## wurtzite AlN with Zn on 16.7% of the cation sites and Zr on 16.7% of the cation sites, (0001) film at +3% biaxial strain, one quasi-random Al32Zn8Zr8N48 cell, uniform polarization reversal through the layered hexagonal structure
r²SCAN+rVV10 results
average anion displacement during polarization switching, measured against the cations: 0.971 Å
effective anion charge averaged over the switching path: -3.06 e

## anion-substituted WZ Al0.75Sc0.25N ([P] = 2.08% of anions), σ = 0, Al36Sc12PN47 SQS (one configuration), homogeneous P reversal, wurtzite → h-BN-like → inverted wurtzite
r²SCAN+rVV10 results
average anion displacement during polarization switching, measured against the cations: 1.072 Å
effective anion charge averaged over the switching path: -3.00 e